HSE06+BSE predicts that chlorothiazide (C7H6ClN3O4S2) (P1) ((001) in-plane biaxial strain of +1.5%) has a binding energy E_b of the lowest-energy direct exciton of 1.614 eV, an energy of the lowest optically active exciton of 3.172 eV and a RI at 589 nm (incl. excitons) of 1.926.